Simulation summary

[DFT (r2SCAN)] S adatom on CsCl-type NiAl(110), one per surface cell, 93 Å² surface cell: mean Al-S bond length between added atoms and the substrate = 2.43 Å, mean Ni-S bond length between added atoms and the substrate = 2.24 Å